Computed values

Crystal & Symmetry & Method & Result \\
\hline
MnPd5Al2 & I4/mmm & DFT (r2SCAN) & rigidity modulus 59.1 GPa; tensile modulus 158 GPa; Poisson's coefficient ν 0.34; D$_{calc}$ 9.16 g/cm³; bulk modulus −V(∂P/∂V) 160 GPa; universal elastic anisotropy (A$_{U}$) 1.1 \\
SrLaI$_{5}$ & #11 & r2SCAN+rVV10 & average volume of strontium atoms by Bader partitioning 20.8 Å^3; average volume of lanthanum atoms by Bader partitioning 23.0 Å^3; average volume of iodine atoms by Bader partitioning 49.4 Å^3 \\
NiInHfSe$_{3}$ & #63 & DFT (r2SCAN) & computed band gap in the presence of spin-orbit coupling 0.00 eV \\
ordered Pt$_{2}$Ge$_{0.5}$Si$_{0.5}$ & #123 & DFT (r2SCAN) & EFG V$_{zz}$ (Ge) -2.46 ×10²¹ V/m²; EFG asymmetry parameter η at the Ge site 0.00; magnitude of C$_{Q}$(Ge) 11.6 MHz; position of the highest-frequency peak in the germanium NQR spectrum 1.94 MHz; EFG V$_{zz}$ (Si) -0.87 ×10²¹ V/m²; EFG asymmetry parameter η at the Si site 0.00 \\
ordered Mg$_{0.5}$Cd$_{0.5}$O & #166 & hybrid DFT (HSE06) & computed E$_{g}$ 2.93 eV \\
MgCd4Se5 & R3m & r2SCAN+rVV10 & conduction-band density-of-states effective mass 0.12 m_0; effective DOS N$_{c}$ (T = 300 K) 1.1e+18 cm⁻³; energy difference between the first and second conduction bands 1.12 eV; hole effective mass 1.1 m_0; hole DOS mass m$_{dh}$ 2.0 m_0; effective DOS N$_{v}$ (T = 300 K) 7e+19 cm⁻³ \\
ordered Na$_{0.5}$Li$_{1.5}$Ge & #62 & DFT (r2SCAN) & optical reflectivity R at 450 nm 22 %; optical reflectivity R at 550 nm 39 %; optical reflectivity R at 633 nm 52 %; optical reflectivity R at 650 nm 54 % \\
V4Mn3Fe & Pmmm & DFT (r2SCAN) & unscreened Drude plasma energy 4.59 eV; minimum unscreened plasma energy over polarizations 4.51 eV; ħω of the lowest plasmon 15.62 eV; opaque-surface solar absorptance α$_{sol}$ 45 %; light transmittance τ$_{v}$ of a 10 nm layer 23 %; hyperbolic spectral bandwidth Δ(ħω) 0.00 eV \\
Y$_{6}$Au$_{5}$Zn & #65 & DFT (r2SCAN) & ε′(633 nm) -2.5; absorptive part ε$_{2}$ of the complex permittivity for 633 nm light 8.1 \\
sulvanite-type copper niobium sulfide & - & DFT (r2SCAN) & Bader partial charge averaged over Cu sites 0.49 e; Bader partial charge averaged over Nb sites 1.72 e; Bader partial charge averaged over S sites -0.79 e \\
Cs3YU2Te6 & C2/m & r2SCAN+rVV10 & hole effective mass along a 5.1 m_0; effective hole mass parallel to b 5.2 m_0 \\
AgGaOS & #14 & DFT (r2SCAN) & E(VB) − E(VB−1) 0.00 eV \\
FrCrBr$_{3}$ & #12 & r2SCAN+U+rVV10 & electron effective mass along a 1.9 m_0; effective electron mass in the b direction 2.3 m_0 \\
C$_{12}$H$_{12}$AgK$_{5}$N$_{2}$O$_{22}$S$_{4}$ & #2 & hybrid DFT (HSE06) & computed E$_{g}$ 2.85 eV \\
Sr$_{2}$Rh$_{3}$Ir & #166 & DFT (r2SCAN) & density of electronic states at ε$_{F}$ 0.78 per eV per atom \\
CaIr$_{2}$Zn$_{2}$B & #123 & DFT (r2SCAN) & interband ε$_{2}$ at 0.5 eV 12; interband ε$_{2}$ at 0.75 eV 12; interband ε$_{2}$ at 1 eV 12; interband ε$_{2}$ at 1.25 eV 15; interband ε$_{2}$ at 1.5 eV 17; interband ε$_{2}$ at 2 eV 10 \\
Zr$_{4}$Zn$_{3}$ & #139 & DFT (r2SCAN) & interband ε$_{2}$ at 0.5 eV 58; interband ε$_{2}$ at 0.75 eV 46; interband ε$_{2}$ at 1 eV 39; interband ε$_{2}$ at 1.25 eV 34; interband ε$_{2}$ at 1.5 eV 28; interband ε$_{2}$ at 2 eV 24 \\
Y2Ir3PtSi4 & P-4m2 & DFT (r2SCAN) & unscreened Drude plasma energy 4.06 eV; minimum unscreened plasma energy over polarizations 2.40 eV; ħω of the lowest plasmon 19.36 eV; LSPR quality factor −ε′/ε″ (λ = 633 nm) 0.23; opaque-surface solar absorptance α$_{sol}$ 43 %; light transmittance τ$_{v}$ of a 10 nm layer 33 % \\
Sc$_{6}$C$_{2}$PS$_{3}$ & #12 & DFT (r2SCAN) & stiffness matrix element C$_{46}$ 12.3 GPa \\
Sc$_{2}$IrPt & #225 & DFT (r2SCAN) & ε′(633 nm) -8.0; absorptive part ε$_{2}$ of the complex permittivity for 633 nm light 7.4 \\
LaPdAu & #63 & DFT (r2SCAN) & optical reflectivity R at 450 nm 38 %; optical reflectivity R at 550 nm 45 %; optical reflectivity R at 633 nm 47 %; optical reflectivity R at 650 nm 47 % \\
SrIrPdAl$_{5}$ & #44 & DFT (r2SCAN) & stiffness matrix element C$_{44}$ 35.7 GPa; stiffness matrix element C$_{55}$ 46.7 GPa; stiffness matrix element C$_{66}$ 62.0 GPa \\
Ag$_{5}$Zn$_{2}$F$_{12}$ & #12 & DFT (r2SCAN) & hole mass m$_{h}$ (⊥ to that direction) 29 m_0 \\
C$_{7}$H$_{8}$BrCuNO & #2 & r2SCAN+rVV10 & EFG V$_{zz}$ (N) -5.18 ×10²¹ V/m²; EFG asymmetry parameter η at the N site 0.00; magnitude of C$_{Q}$(N) 2.56 MHz; position of the highest-frequency peak in the nitrogen NQR spectrum 1.92 MHz; EFG V$_{zz}$ (Cu) -4.65 ×10²¹ V/m²; EFG asymmetry parameter η at the Cu site 0.30 \\